Calculated properties

tetragonal Nb₅Te₄ (space group I4/m, No. 87) by r2SCAN+rVV10 => calculated density 8.23 g/cm3, energy above the lowest-energy combination of other phases 3 meV atom⁻¹, cohesive energy of the solid 5.34 eV/atom, N(E_F) 0.55 per eV per atom
orthorhombic Mn₂CoZnF₈ (space group Immm, No. 71) by GGA-PBE => calculated density 4.17 g/cm3, energy above the lowest-energy combination of other phases 41 meV atom⁻¹, cohesive energy of the solid 4.10 eV/atom